Calculated properties

CsBC₂F₈ (space group P2₁/m, no. 11); r2SCAN shifted to the HSE06 gap; optical absorption edge at 1 μm⁻¹ (direct transitions only): 8.63 eV; computed optical absorption onset relative to Eg: 0.27 eV; optical absorption edge at 10 μm⁻¹ (direct transitions only): 9.54 eV; optical absorption coefficient for vertical transitions at a wavelength of 589 nm: 0.00 per μm; η_max of an ideal 0.5 μm thick solar cell (direct transitions only): 0.0 %
C₁₀H₈CoN₁₄ (space group C2/c, no. 15); r2SCAN+rVV10 shifted to the HSE06 gap; optical absorption edge at 1 μm⁻¹ (direct transitions only): 3.89 eV; computed optical absorption onset relative to Eg: 0.42 eV; optical absorption edge at 10 μm⁻¹ (direct transitions only): 3.93 eV; optical absorption coefficient for vertical transitions at a wavelength of 589 nm: 0.00 per μm; η_max of an ideal 0.5 μm thick solar cell (direct transitions only): 0.3 %
yttrium francisite (YCu₃O₂(SeO₃)₂Cl); r2SCAN shifted to the HSE06 gap; optical absorption edge at 1 μm⁻¹ (direct transitions only): 3.75 eV; computed optical absorption onset relative to Eg: 0.38 eV; optical absorption edge at 10 μm⁻¹ (direct transitions only): 3.89 eV; optical absorption coefficient for vertical transitions at a wavelength of 589 nm: 0.00 per μm; η_max of an ideal 0.5 μm thick solar cell (direct transitions only): 0.6 %
AgCo2GaF8 (space group C2/m); r2SCAN+U shifted to the HSE06 gap; optical absorption edge at 1 μm⁻¹ (direct transitions only): 3.94 eV; computed optical absorption onset relative to Eg: 0.42 eV; optical absorption edge at 10 μm⁻¹ (direct transitions only): 7.56 eV; optical absorption coefficient for vertical transitions at a wavelength of 589 nm: 0.00 per μm; η_max of an ideal 0.5 μm thick solar cell (direct transitions only): 0.1 %
Ag₃SbBr₂F₆ (space group C2/m, no. 12); r2SCAN shifted to the HSE06 gap; optical absorption edge at 1 μm⁻¹ (direct transitions only): 3.74 eV; computed optical absorption onset relative to Eg: 0.98 eV; optical absorption edge at 10 μm⁻¹ (direct transitions only): 4.36 eV; optical absorption coefficient for vertical transitions at a wavelength of 589 nm: 0.00 per μm; η_max of an ideal 0.5 μm thick solar cell (direct transitions only): 1.2 %
LiTaTeO6 (space group R3); r2SCAN shifted to the HSE06 gap; optical absorption edge at 1 μm⁻¹ (direct transitions only): 4.69 eV; computed optical absorption onset relative to Eg: 0.39 eV; optical absorption edge at 10 μm⁻¹ (direct transitions only): 5.23 eV; optical absorption coefficient for vertical transitions at a wavelength of 589 nm: 0.00 per μm; η_max of an ideal 0.5 μm thick solar cell (direct transitions only): 0.0 %
Tl₃SrMn₂Cl₉ (space group P-3m1, no. 164); r2SCAN+U+rVV10 shifted to the HSE06 gap; optical absorption edge at 1 μm⁻¹ (direct transitions only): 5.02 eV; computed optical absorption onset relative to Eg: 0.30 eV; optical absorption edge at 10 μm⁻¹ (direct transitions only): 5.71 eV; optical absorption coefficient for vertical transitions at a wavelength of 589 nm: 0.00 per μm; η_max of an ideal 0.5 μm thick solar cell (direct transitions only): 0.0 %
C11H17NO6 (space group P21); r2SCAN+rVV10 shifted to the HSE06 gap; optical absorption edge at 1 μm⁻¹ (direct transitions only): 6.50 eV; computed optical absorption onset relative to Eg: 0.05 eV; optical absorption edge at 10 μm⁻¹ (direct transitions only): 7.27 eV; optical absorption coefficient for vertical transitions at a wavelength of 589 nm: 0.00 per μm; η_max of an ideal 0.5 μm thick solar cell (direct transitions only): 0.0 %
ordered RbI₀.₃₇₅Br₀.₁₂₅Cl₀.₅ (space group R-3m, no. 166); r2SCAN+rVV10 shifted to the HSE06 gap; optical absorption edge at 1 μm⁻¹ (direct transitions only): 5.05 eV; computed optical absorption onset relative to Eg: 0.07 eV; optical absorption edge at 10 μm⁻¹ (direct transitions only): 6.19 eV; optical absorption coefficient for vertical transitions at a wavelength of 589 nm: 0.00 per μm; η_max of an ideal 0.5 μm thick solar cell (direct transitions only): 0.0 %
C9H7FO4 (space group P-1); r2SCAN+rVV10 shifted to the HSE06 gap; optical absorption edge at 1 μm⁻¹ (direct transitions only): 4.24 eV; computed optical absorption onset relative to Eg: 0.10 eV; optical absorption edge at 10 μm⁻¹ (direct transitions only): 4.35 eV; optical absorption coefficient for vertical transitions at a wavelength of 589 nm: 0.00 per μm; η_max of an ideal 0.5 μm thick solar cell (direct transitions only): 0.0 %
LiSrBr₃ (space group C2/c, no. 15); r2SCAN+rVV10 shifted to the HSE06 gap; optical absorption edge at 1 μm⁻¹ (direct transitions only): 5.74 eV; computed optical absorption onset relative to Eg: 0.17 eV; optical absorption edge at 10 μm⁻¹ (direct transitions only): 6.46 eV; optical absorption coefficient for vertical transitions at a wavelength of 589 nm: 0.00 per μm; η_max of an ideal 0.5 μm thick solar cell (direct transitions only): 0.0 %
BaMgTiF₇ (space group P2₁/c, no. 14); r2SCAN+U shifted to the HSE06 gap; optical absorption edge at 1 μm⁻¹ (direct transitions only): 7.27 eV; computed optical absorption onset relative to Eg: 3.87 eV; optical absorption edge at 10 μm⁻¹ (direct transitions only): 8.09 eV; optical absorption coefficient for vertical transitions at a wavelength of 589 nm: 0.00 per μm; η_max of an ideal 0.5 μm thick solar cell (direct transitions only): 0.1 %
Cs₂PuB₂O₇ (space group C2/c, no. 15); r2SCAN shifted to the HSE06 gap; optical absorption edge at 1 μm⁻¹ (direct transitions only): 3.08 eV; computed optical absorption onset relative to Eg: 0.10 eV; optical absorption edge at 10 μm⁻¹ (direct transitions only): 3.60 eV; optical absorption coefficient for vertical transitions at a wavelength of 589 nm: 0.00 per μm; η_max of an ideal 0.5 μm thick solar cell (direct transitions only): 2.7 %
Pa6UN12 (space group R-3); r2SCAN shifted to the HSE06 gap; optical absorption edge at 1 μm⁻¹ (direct transitions only): 2.88 eV; computed optical absorption onset relative to Eg: 0.11 eV; optical absorption edge at 10 μm⁻¹ (direct transitions only): 3.38 eV; optical absorption coefficient for vertical transitions at a wavelength of 589 nm: 0.00 per μm; η_max of an ideal 0.5 μm thick solar cell (direct transitions only): 5.8 %
C₂₂H₈F₈I₄ (space group P-1, no. 2); r2SCAN+rVV10 shifted to the HSE06 gap; optical absorption edge at 1 μm⁻¹ (direct transitions only): 3.88 eV; computed optical absorption onset relative to Eg: 0.08 eV; optical absorption edge at 10 μm⁻¹ (direct transitions only): 4.11 eV; optical absorption coefficient for vertical transitions at a wavelength of 589 nm: 0.00 per μm; η_max of an ideal 0.5 μm thick solar cell (direct transitions only): 0.1 %
Li4NiWO6 (space group C2); r2SCAN+U shifted to the HSE06 gap; optical absorption edge at 1 μm⁻¹ (direct transitions only): 4.12 eV; computed optical absorption onset relative to Eg: 0.15 eV; optical absorption edge at 10 μm⁻¹ (direct transitions only): 4.36 eV; optical absorption coefficient for vertical transitions at a wavelength of 589 nm: 0.00 per μm; η_max of an ideal 0.5 μm thick solar cell (direct transitions only): 0.0 %
C₁₂H₁₂Cl₄N₂O₂U (space group P-1, no. 2); r2SCAN+rVV10 shifted to the HSE06 gap; optical absorption edge at 1 μm⁻¹ (direct transitions only): 3.12 eV; computed optical absorption onset relative to Eg: 0.00 eV; optical absorption edge at 10 μm⁻¹ (direct transitions only): 3.12 eV; optical absorption coefficient for vertical transitions at a wavelength of 589 nm: 0.00 per μm; η_max of an ideal 0.5 μm thick solar cell (direct transitions only): 3.3 %
Sr(BF₄)Br (space group Pmn2₁, no. 31); r2SCAN shifted to the HSE06 gap; optical absorption edge at 1 μm⁻¹ (direct transitions only): 6.49 eV; computed optical absorption onset relative to Eg: 0.35 eV; optical absorption edge at 10 μm⁻¹ (direct transitions only): 7.27 eV; optical absorption coefficient for vertical transitions at a wavelength of 589 nm: 0.00 per μm; η_max of an ideal 0.5 μm thick solar cell (direct transitions only): 0.0 %
BaSr₂UO₆ (space group Pc, no. 7); r2SCAN shifted to the HSE06 gap; optical absorption edge at 1 μm⁻¹ (direct transitions only): 4.29 eV; computed optical absorption onset relative to Eg: 0.13 eV; optical absorption edge at 10 μm⁻¹ (direct transitions only): 5.15 eV; optical absorption coefficient for vertical transitions at a wavelength of 589 nm: 0.00 per μm; η_max of an ideal 0.5 μm thick solar cell (direct transitions only): 0.0 %
C8H8N8O7 (space group P-1); r2SCAN+rVV10 shifted to the HSE06 gap; optical absorption edge at 1 μm⁻¹ (direct transitions only): 3.03 eV; computed optical absorption onset relative to Eg: 0.01 eV; optical absorption edge at 10 μm⁻¹ (direct transitions only): 3.05 eV; optical absorption coefficient for vertical transitions at a wavelength of 589 nm: 0.00 per μm; η_max of an ideal 0.5 μm thick solar cell (direct transitions only): 4.2 %
Pb(NH₃)₂Cl₂ (space group C2/m, no. 12); r2SCAN+rVV10 shifted to the HSE06 gap; optical absorption edge at 1 μm⁻¹ (direct transitions only): 4.58 eV; computed optical absorption onset relative to Eg: 0.35 eV; optical absorption edge at 10 μm⁻¹ (direct transitions only): 5.29 eV; optical absorption coefficient for vertical transitions at a wavelength of 589 nm: 0.00 per μm; η_max of an ideal 0.5 μm thick solar cell (direct transitions only): 0.0 %
LiBaCoF₆ (space group P2₁/c, no. 14); r2SCAN+U shifted to the HSE06 gap; optical absorption edge at 1 μm⁻¹ (direct transitions only): 4.42 eV; computed optical absorption onset relative to Eg: 0.03 eV; optical absorption edge at 10 μm⁻¹ (direct transitions only): 5.12 eV; optical absorption coefficient for vertical transitions at a wavelength of 589 nm: 0.00 per μm; η_max of an ideal 0.5 μm thick solar cell (direct transitions only): 0.0 %
Rb3GdSi2O7 (space group P63/mmc); r2SCAN shifted to the HSE06 gap; optical absorption edge at 1 μm⁻¹ (direct transitions only): 6.04 eV; computed optical absorption onset relative to Eg: 0.77 eV; optical absorption edge at 10 μm⁻¹ (direct transitions only): 7.09 eV; optical absorption coefficient for vertical transitions at a wavelength of 589 nm: 0.00 per μm; η_max of an ideal 0.5 μm thick solar cell (direct transitions only): 0.0 %
ordered TlHg₀.₅Zn₀.₅Cl₃ (space group C2/m, no. 12); r2SCAN+rVV10 shifted to the HSE06 gap; optical absorption edge at 1 μm⁻¹ (direct transitions only): 3.53 eV; computed optical absorption onset relative to Eg: 0.67 eV; optical absorption edge at 10 μm⁻¹ (direct transitions only): 4.27 eV; optical absorption coefficient for vertical transitions at a wavelength of 589 nm: 0.00 per μm; η_max of an ideal 0.5 μm thick solar cell (direct transitions only): 1.0 %